First-principles data

In₃SbS₂Se₄ (Cm) | PBE+D3(BJ) (remark: doubtful) | me* 0.39 m0
Mg₄SSeTe₂ (Pm), pressurized to 1.5 GPa | PBE+D3+SOC | me* 0.21 m0
NbTaAl₂S₈ (C2) | RPBE | me* 0.77 m0
TiSi3O8 (R-3m), -1.5% biaxial strain in the (11-20) plane | DFT (LDA) (remark: doubtful) | me* 3.48 m0